First-principles data

2H-aluminum nitride, complex formed by aluminum-site germanium and nitrogen-site sulfur, charge -1, spin 1/2, about Cs symmetry, nucleus: S with 3 Al at 2.18 to 2.20 Å and 1 Ge at 2.52 Å, part of the defect, 2.52 Å from the atom with the most spin; HSE06 (remark: the isotropic part lacks core polarization); principal ³³S hyperfine value (smallest in size) 82.9 MHz; principal ³³S hyperfine value (middle in size) 83.2 MHz; principal ³³S hyperfine value (largest in size) 100 MHz